Computed values

At the TASK level, germanium-III ((100) plane strained biaxially by -1.5%) shows a median energy of the optical transitions of 3.152 eV.
At the G0W0+BSE level, CsAgCdTe<sub>2</sub> (I-4m2) shows a median energy of the optical transitions of 4.787 eV.
At the r2SCAN+rVV10 level, PbSrAsBr (R3m) shows a median energy of the optical transitions of 4.244 eV.
According to EV93, Au2HgSiSe4 (Pmn21) has a median energy of the optical transitions of 4.170 eV.
According to DFT (PBEsol), Pb<sub>2</sub>Hf<sub>2</sub>ZrO<sub>8</sub> (C2/m) (at 20 GPa) has a median energy of the optical transitions of 7.256 eV.
At the DFT (r2SCAN) level, LaAlSe2 (Cm) (at 1.5 GPa) shows a median energy of the optical transitions of 3.244 eV.
According to G0W0+BSE, K<sub>2</sub>MgCl<sub>2</sub>I<sub>2</sub> (I4/mmm) (at 2 GPa) has a median energy of the optical transitions of 8.655 eV.
According to DFT (r2SCAN), Ge<sub>2</sub>TeS<sub>3</sub> (C2) (uniaxially strained by +1% along [010], zero transverse strain) has a median energy of the optical transitions of 5.212 eV, an energy relative to the unstrained cell of 0.260 meV/atom and a uniaxial stress, positive in tension of 0.417 GPa.